- m-HfO₂, In(Hf)-In(Hf) associate, charge -1, spin 1/2, about C1 symmetry, nucleus: Hf with 7 O at 2.04 to 2.27 Å, 4.78 Å from the atom with the most spin: PBEsol on HSE06 geometries (remark: this charge is never the stable one; the isotropic part lacks core polarization) isotropic hyperfine coupling constant of ¹⁷⁷Hf 0.79 MHz, axial part (A∥ − A_iso)/2 of the ¹⁷⁷Hf hyperfine tensor 0.90 MHz